Compound; Symmetry; Case; Theory; Remark; Result; measured
KBa7Sc4Nb4O24; P-43m; neutral vacant O site; DFT-PBEsol; -; vacancy-induced change in total magnetic moment 0.00 μB; -
Y5TaWO12; C2; (1 1 -1) surface; DFT (r2SCAN); may be polar; γ_surf 1.33 J/m²; -
calcium metagermanate; R-3; -; DFT (r2SCAN); -; net spin moment 0.00 Bohr magnetons per atom; -
ScTi6C3O6; P-31m; -; DFT (r2SCAN); -; "elastic shear modulus 126 GPa; Young's modulus E 305 GPa"; -
WMoO6; Pmn21; -; r2SCAN+U+rVV10; -; compression modulus 71 GPa; -
W7Ni8Pd9; Pmmm; -; DFT (r2SCAN); -; net spin moment 0.00 Bohr magnetons per atom; -
TiBeSi; P63/mmc; -; DFT (r2SCAN); -; net spin moment 0.00 Bohr magnetons per atom; -
Y3Ge4; Cmcm; (114) surface; r2SCAN+rVV10; -; γ_surf 1.23 J/m²; -
Li4Ca3Si2N6; C2/m; (1 1 1) surface; r2SCAN+rVV10; -; γ_surf 1.32 J/m²; -
Nb10O23; C2/m; -; DFT (r2SCAN); -; heat of formation -2.83 eV/atom; -
Sr24B7N23; P4mm; neutral vacant N site, N-rich; DFT (r2SCAN); -; formation energy 0.52 eV; -
SbAsOSeS; P21/c; -; r2SCAN+D4; -; ρ 4.56 g cm⁻³; -
bismuth trisulfide; Ia-3; (1 1 1) surface; r2SCAN+rVV10; -; VBM depth below vacuum 5.80 eV; -
Sr2Ag2SeSF2; P4mm; -; hybrid DFT (HSE06); -; "calculated minimum direct energy gap 2.12 eV; calculated SOC-corrected band gap 2.05 eV; ρ 5.70 g cm⁻³; energy above the convex hull of competing phases 5 meV/atom"; -
β-NaLiSO4; P31c; -; DD-r2SCANH; -; DD-r2SCANH minimum direct gap minus fundamental gap 0.00 eV; -
HfTi4N5; I4/m; -; DFT (r2SCAN); -; "ρ 7.33 g cm⁻³; energy above the convex hull of competing phases 25 meV/atom; cohesion energy 6.82 eV/atom; electronic DOS g(EF) 0.43 per eV per atom"; -
ZrNb3C4; R-3m; -; DFT (r2SCAN); -; compression modulus 291 GPa; -
Mn5FeCr6N12; Cmmm; -; DFT (r2SCAN); -; "ρ 6.23 g cm⁻³; energy above the convex hull of competing phases 21 meV/atom; cohesion energy 4.80 eV/atom; electronic DOS g(EF) 0.16 per eV per atom"; -
BeWN2; P63mc; -; TASK; -; calculated electronic band gap 1.51 eV; -
TiV2O4; Fd-3m; -; DFT (r2SCAN); -; mean atomic volume 10.8 A^3/atom; -
trivanadium heptoxide; I212121; -; r2SCAN+U; -; "ρ 2.61 g cm⁻³; energy above the convex hull of competing phases 36 meV/atom"; V3O7 (C2/c): density 3.46 g/cm³ (single crystal, macroscopic density)
Ho2PdSn6; Cmmm; -; DFT (r2SCAN); -; "ρ 8.59 g cm⁻³; energy above the convex hull of competing phases -1 meV/atom; electronic DOS g(EF) 0.30 per eV per atom"; -
Sr3InN3; P63/m; -; DFT (r2SCAN); -; heat of formation -0.60 eV/atom; -
Mg3Nb4O12F2; C2/c; -; hybrid DFT (HSE06); -; calculated electronic band gap 5.20 eV; -
SrHg2In; Fm-3m; -; r2SCAN+rVV10; -; "ρ 9.67 g cm⁻³; energy above the convex hull of competing phases 12 meV/atom; cohesion energy 2.00 eV/atom; electronic DOS g(EF) 0.43 per eV per atom"; -
tristrontium tungstate; R-3; -; DFT (r2SCAN); -; compression modulus 103 GPa; -
LaHf6N9; P-31m; (0001) surface; DFT-PBEsol; -; γ_surf 0.88 J/m²; -
Hf3Ni2Si3; Cmcm; (0 1 0) surface, no spin; DFT (r2SCAN); -; work function Φ 3.48 eV; -
YRu3O9; Cmc21; -; r2SCAN+rVV10; -; heat of formation -1.60 eV/atom; -
KGa3Ge; I4mm; -; r2SCAN+rVV10; -; net spin moment 0.00 Bohr magnetons per atom; -
Ba2CdSeO6; Fm-3m; -; DFT (r2SCAN); -; mean atomic volume 13.7 A^3/atom; -
Ag3CrF6; R-3c; -; PBE0; -; "calculated minimum direct energy gap 4.05 eV; ρ 5.31 g cm⁻³"; -